Computed values

[r²SCAN+rVV10] freestanding (110)-oriented rutile SnO2 (P42/mnm) film 4 cation layers thick, 2×1 surface cell, 43 Å², top and bottom faces each with 1 substitutions of 2 F for one O (remark: not checked against measurements): surface stress along the 6.40 Å cell edge (tensile positive) = 1.42 N/m, surface stress τ transverse to the 6.40 Å unit-cell edge (τ > 0 tensile) = 0.07 N/m, unsigned shear surface stress along the cell's 6.40 Å side = 0.00 N/m
[HSE06 ΔSCF] (001)Si/SiO2 structure, O atom (bonded to 2 Si at 1.60 to 1.66 Å with an angle of 136°; 3.3 Å from the defect's centre; 0.6 Å into the Si from the interface) at a Si dangling bond (backed by three Si, a model of the Pb1 centre) with P in place of the Si (charge 0; 0.6 Å into the Si from the interface) in a stack (remark: atoms' shifts narrowly missed their lab check; one small model of the interface; includes this model's interface dipole): O 1s chemical shift from the average binding energy in the bulk-like region of the amorphous SiO2 in the absence of the defect = -1.47 eV